Simulation summary

With r2SCAN meta-GGA, we obtain for AuIn2 intermetallic (P4/mmm) (on the lattice of PdIn2) a ρ0λ along c of 18.60 10⁻¹⁶ Ω m².

Calculations on Ba2AgCuAs2 (barium silver copper arsenide) (P-6m2) with DFT (PBEsol) (remark: without LO-TO splitting) yield a highest optical phonon frequency at Γ of 194 1/cm.

Calculations on Mo3CP2 (R32) with OFR2 yield a DOS near EF (about ±0.4 eV) of 0.439 states/eV per atom and a MoP–MoC mixing energy (P-6m2 endmembers as reference) of 175.7 meV atom⁻¹.

Calculations on GeSi11C2 (R3m) (-2.4% uniaxial strain along [0001]) with DFT (PBEsol) yield a softest optical mode frequency at q = 0 (negative if unstable) of 54.85 1/cm.

With DFT-LDA, we obtain for KCsH2I4 (I422) (at 1.5 GPa) a volume per atom of 32.1 Å^3/atom.

Calculations on NbTi2Se6 (niobium titanium selenide) (R-3) with HSE06+D3(BJ) yield a theoretical band-gap energy of 0.00 eV.

With DFT (PBEsol), we obtain for tellurium (P3_121) (at 1 GPa) a compression modulus of 44 GPa. In the lab, Te (P3121) at ambient pressure shows a bulk modulus of 23 GPa (measurement temperature between 1 and 300 K).

With PET-OMat-S (machine-learned potential), we obtain for AlCoRhNi (Pmmm) a maximum zone-centre phonon frequency ω_max of the modelled cell of 348.9 1/cm.

With AM05, we obtain for LaCo2Sn2B (lanthanum cobalt tin boride) (P4/mmm) a net spin moment of 0.30 Bohr magnetons per atom.

Calculations on HfAu5 intermetallic (P-62m) with HSE06 hybrid DFT yield an enthalpy of formation of -0.30 eV per atom.

Calculations on In2SSe2 (Cm) with SevenNet-0 (machine-learned potential) (remark: without LO-TO splitting) yield a highest optical phonon frequency at Γ of 265 1/cm.

Calculations on CoPdAgIn intermetallic (Pmmm) (+4.5% shear strain between [001] and [010]) with r2SCAN meta-GGA yield a net spin moment of 0.44 Bohr magnetons per atom.